First-principles data

Calculations on Ta incorporated on the Zn sublattice (Ta_Zn) in cubic SeZn with HSE06 (remark: a further charge may be stable) yield a most positive stable charge of 3 e and a minimum stable charge q_min of 0.00 e.

With HSE06, we obtain for vanadium incorporated on the Ca sublattice in fluorite CaF2 (remark: the carriers may be the host's own; a charge may not be stable; this method missed its lab check) a most positive stable charge of 3 e.

With dielectric-dependent range-separated hybrid r²SCAN, we obtain for W-site Sn in free-standing 2H-WSe2 single layer a stable charge state, max. of 1 e and a most negative thermodynamically stable charge of -2 e.

Calculations on the H interstitial (H_i) in cubic O3Y2 (Ia-3, No. 206) with r²SCAN with HSE06 band edges (remark: a lower state may be missing) yield a most positive stable charge of 1 e and a minimum stable charge q_min of -1 e.